DFT results

* orthorhombic titanium silicide (TiSi) (space group Pnma, No. 62), (101) surface plane, outer planes as cut: TiSi/Ti/Ti/TiSi at depths of 0.0/1.0/1.4/2.4 Å, axes: 6.5 × 3.6 × 5.0 Å: r²SCAN+rVV10//rev-vdW-DF2 (remark: not checked against measurements) vacuum work function 4.2 eV
* amorphous In-Ga-Zn oxide (In:Ga:Zn = 4:1:1), H that isn't a hydroxyl's at interstitial H (charge 0; with a neutral H atom or a hole on O): LAK on r²SCAN geometries (remark: a learned potential made the glass; such forms are almost never the stable ones; most sites ionize in HSE06) average isotropic ¹H HFCC for 5 sites 966 MHz, lowest isotropic hyperfine constant of ¹H across 5 sites 829 MHz, isotropic part of the ¹H hyperfine tensor (highest value among 5 sites) 1127 MHz, 1σ spread in A_iso(¹H) across 5 sites 122 MHz
* bare TiN(100), MoO2Cl2 adsorbed on a full inhibitor layer of butanal (bound by butanal → C4H7O* + ½ H2; 5.6 per nm²), 1.78 nm² cell: optB88-vdW//r²SCAN+rVV10 (remark: not checked against measurements; it binds more strongly between the inhibitors; its electronic state is in doubt) molecular ΔE_ads (negative for binding) -0.76 eV
* Ru(0001) (clean surface), reaction Ru(PhEt)(Et-chd) → Ru(PhEt)* + Et-chd* (Ru(PhEt)(Et-chd) = (1-ethyl-1,4-cyclohexadiene)(ethylbenzene)ruthenium) at a full inhibitor layer of acetylacetone (enol) (bound by Hacac → C5H7O2* + ½ H2; 2.5 per nm²), less one molecule per cell,, 1.57 nm² cell: optB88-vdW//r²SCAN+rVV10 (remark: not checked against measurements; a spectator ligand has slipped on or left its metal; the inhibitors move aside, over an unknown barrier) reaction energy from the separated reactants to the adsorbed products -1.29 eV
* gas-phase reaction AlH2(SiH3) → AlH + SiH4: r²SCAN-D4//PBE0-D3(BJ) (remark: not checked against measurements) heat of reaction at 298 K (ΔH, negative if exothermic) 134.5 kJ/mol
* monoclinic HfO2 (P21/c) alloyed with La and W at 6.25% and 3.12% of the metal sites, respectively, stress-free, one quasi-random Hf29La2WO64 cell: r²SCAN+rVV10 effective coordination number (ECN) of La 6.6, average bond length lav of La 2.349 Å, effective coordination number (ECN) of Hf 6.7, average bond length lav of Hf 2.129 Å, effective coordination number (ECN) of W 6.0, average bond length lav of W 1.958 Å
* extra hydrogen atom in an interstitial position near the Al2O3/SiC(0001) boundary (4H polytype), 4.9 Å into the amorphous Al2O3 from interface 1, the Si face, (0001), of 4H-SiC against Al2O3, bonded to 1 O at charge +1, bonded to 2 Al at charge -1: HSE06 (remark: one site in one model; its depth differs with its charge) total spin magnetisation in charge state -1 0.00 μB, shortest bond length of the H atom, to Al, charge state -1 1.524 Å, Q(H) from IAO analysis, charge state -1 -0.22 e
* Ce-substituted SnO2 (P42/mnm, Sn-site dopant fraction x = 4.17%, N_Ce = 1.1×10²¹ cm⁻³), periodic array of neutral dopants, at the undoped r2SCAN lattice, no spin-orbit coupling: HSE06 on r²SCAN geometries (remark: not checked against measurements) mean energy of the Ce f level in the conduction band (above the valence band edge) 4.39 eV, bottom of the Ce f level in the conduction band (above the valence band edge) 4.16 eV, top of the Ce f level in the conduction band (above the valence band edge) 4.68 eV, filling of the Ce f level in the conduction band 0.0 %, share on Ce of the Ce f level in the conduction band 91 %
* Cu-terminated θ-CuAl2(211) with a flat, clean surface, cut with its top layer 0.21 Å above the next (Al) layer, primitive surface cell: r²SCAN + Boltzmann transport (remark: this method missed its lab check on pure metals) diffusivity of surface scattering, 1 - p (0 if perfectly specular) 0.863, one surface's contribution to (ρ − ρ0)d in a thick film, averaged over all current directions 12.55 μΩ cm nm, (ρ − ρ_bulk)·d per surface of a thick film, current parallel to [1-1-1] 12.52 μΩ cm nm, added resistivity times thickness per surface of a thick film (current perpendicular to [1-1-1]) 12.58 μΩ cm nm, diffuse fraction (1 − p) for the unrelaxed atomic positions, 0 for mirror-like reflection 0.821, thickness-normalised excess resistivity Δρ·d for one surface of a thick film, 100% diffuse scattering 14.54 μΩ cm nm
* otherwise clean Si(001)-2×1 in which the first atom's dimer partner is one As atom, reaction H* + H* → H2(g) (recombinative desorption) at neighbouring atoms of two dimers in one row (Si-H and Si-H), 2.36 nm² cell: transition-state theory on HSE06-D3(BJ)//r²SCAN+rVV10 (remark: r2SCAN+rVV10 missed its lab check on barriers; a bare dimer is flat rather than buckled in some state) lg(k/s⁻¹) at 400 °C -2.2, lg(k/s⁻¹) at 600 °C 1.6, lg(k/s⁻¹) at 800 °C 4.0, lg(k/s⁻¹) at 1000 °C 5.6
* gas-phase dissociation GaMe3⁺ → GaMe2⁺ + CH3: ωB97M-V//ωB97X-D3(BJ) (remark: not checked against measurements) dissociation energy (T = 0 K) 0.54 eV
* gas-phase reaction Zn(NHMe)2 → ZnH(NHMe) + HN=CH2: CCSD(T)//PBE0-D3(BJ) (remark: not checked against measurements) heat of reaction at 298 K (ΔH, negative if exothermic) 111.9 kJ/mol